Calculated properties

[PBEsol] AlB2-type zirconium diboride, 7.5 GPa: calculated band gap E_g = 0.00 eV
[r²SCAN] HfNb3N4 (space group P-6m2): calculated band gap E_g = 0.00 eV